Simulation summary

beta-AuTi3, Ni at the Ti position, substituted fraction x = 1/24 by GGA-PBEsol → ΔE_sub 0.32 eV
rhombohedral ordered In0.75Al0.25As (R-3m), Sb at the In position (site 2 of 2), substituted fraction x = 1/12 by HSE (remark: doubtful: it includes the strain energy of another functional's geometry) → ΔE_sub 0.19 eV
tetragonal AuBa2Ge3Pd4 (P-4m2), Cu at the Au position, substituted fraction x = 1/4 by PET-MAD-S 1.6 (machine-learned potential) → ΔE_sub 0.25 eV
Ta2Nb4Si5 (C2/c), W substituting for Ta, 1 in 8 by SG4 (remark: doubtful: it includes the strain energy of another functional's geometry) → ΔE_sub 0.53 eV
trigonal ordered Zr0.5Ti0.5NbN2 (P3m1), S at the N position (next to 3 Nb and 3 Ti), substituted fraction x = 1/16 by GGA-PBEsol → ΔE_sub 2.36 eV
orthorhombic ordered Sn0.125Ge0.625Si0.25 (Amm2), As at the Si position, substituted fraction x = 1/8 by GGA-PBEsol (remark: doubtful) → ΔE_sub 0.22 eV
orthorhombic As2BiSr5 (Fmmm), Ni at the As position, substituted fraction x = 1/8 by HSE (remark: doubtful: the cells may be in different spin or electronic states, so their differences needn't come from the stated change) → ΔE_sub 3.11 eV
skippenite (Bi2Se2Te) (R-3m), As substituting for Bi, 1 in 14 by HSE (remark: doubtful: it includes the strain energy of another functional's geometry) → ΔE_sub 0.81 eV
monoclinic ordered Sc0.5Al0.5N (C2/m), Ge at the Al position (site 3 of 3), substituted fraction x = 1/8 by vdW-DF2 (remark: doubtful: it includes the strain energy of another functional's geometry) → ΔE_sub 4.86 eV
orthorhombic NbO5V (Pnma), Ge at the O position (site 3 of 4), substituted fraction x = 1/20 by HSE → ΔE_sub 4.74 eV
tetragonal AuSr2 (I4/mcm), Li at the Au position, substituted fraction x = 1/8 by r2SCAN+SOC (remark: doubtful: it includes the strain energy of another functional's geometry) → ΔE_sub 1.75 eV
CuAu-type IrNb, Li at the Nb position, substituted fraction x = 1/16 by r2SCAN+rVV10 → ΔE_sub 1.24 eV
tetragonal CsP3Zn4 (P4/mmm), Ba at the Cs position, substituted fraction x = 1/4 by HSE (remark: doubtful: it includes the strain energy of another functional's geometry) → ΔE_sub -0.48 eV
CaIn2Ge2 (P-3m1), Na substituting for Ca, 1 in 6 by TM (remark: doubtful: it includes the strain energy of another functional's geometry) → ΔE_sub 1.42 eV
chalcopyrite copper indium diselenide, Ca at the In position, substituted fraction x = 1/8 by HSE (remark: doubtful: it includes the strain energy of another functional's geometry) → ΔE_sub -1.08 eV
tetragonal BaCo2N2 (I4/mcm), B at the N position, substituted fraction x = 1/12 by WC (remark: doubtful: it includes the strain energy of another functional's geometry) → ΔE_sub 2.03 eV
monoclinic ordered Sc2Hf0.5Ti0.5O5 (Cm), Hg at the Sc position (site 1 of 4), substituted fraction x = 1/12 by N12 (remark: doubtful: it includes the strain energy of another functional's geometry) → ΔE_sub 10.23 eV
orthorhombic GaHfV (Imma), Ti at the vanadium position, substituted fraction x = 1/12 by r²SCAN → ΔE_sub 0.02 eV
triclinic Ag2AlSe4Te (P1), Ge at the Al position, substituted fraction x = 1/4 by r2SCAN+SOC (remark: doubtful: it includes the strain energy of another functional's geometry) → ΔE_sub 1.24 eV
monoclinic As2Ga2In5Sb5 (Cm), Ge at the In position (site 3 of 5), substituted fraction x = 1/15 by rev-vdW-DF2 (remark: doubtful: it includes the strain energy of another functional's geometry) → ΔE_sub 0.62 eV
orthorhombic AlAs6Ga2In3 (Pmm2), Ge at the Ga position, substituted fraction x = 1/4 by PET-OMAD-S (machine-learned potential) → ΔE_sub 0.88 eV
cubic AlAu2Hf (Fm-3m), Pt at the Au position, substituted fraction x = 1/16 by DFT-LDA (remark: doubtful: it includes the strain energy of another functional's geometry) → ΔE_sub -1.14 eV
InSnI3 (Cmcm), Cl substituting for I (site 2 of 2), 1 in 18 by r²SCAN (remark: doubtful: it includes the strain energy of another functional's geometry) → ΔE_sub -0.47 eV
trigonal Ni12Si7Zr2 (P-3), As at the Si position (6-fold site), substituted fraction x = 1/14 by GGA-PBEsol → ΔE_sub 0.51 eV
Ba3UAgS6 (R-3c), Pa substituting for U, 1 in 4 by HSE → ΔE_sub -0.31 eV
monoclinic GaGeSnY2 (P21/m), Al at the Ga position, substituted fraction x = 1/6 by r²SCAN → ΔE_sub 0.40 eV
kesterite AgCuSe4SnZn, Bi at the Sn position, substituted fraction x = 1/4 by MACE-MPA-0 (machine-learned potential) → ΔE_sub 0.62 eV
monoclinic ordered Cd0.6Hg0.4Se (Cm), In at the Cd position (site 2 of 2), substituted fraction x = 1/9 by HSE (remark: doubtful: it includes the strain energy of another functional's geometry) → ΔE_sub 0.71 eV
orthorhombic CaO2Zn (Pnma), Lu at the Ca position, substituted fraction x = 1/8 by HSE → ΔE_sub 0.25 eV
tetragonal Al4La2Pd3Pt (P-4m2), Ga at the Al position (site 2 of 3), substituted fraction x = 1/16 by r2SCAN+rVV10 → ΔE_sub 0.05 eV
ReSeTe, S at the Se position (site 1 of 2) in a sheet, substituted fraction x = 1/12 by r²SCAN → ΔE_sub -0.38 eV
LN-type zinc metastannate, Ta at the Zn position, substituted fraction x = 1/8 by r²SCAN → ΔE_sub 0.09 eV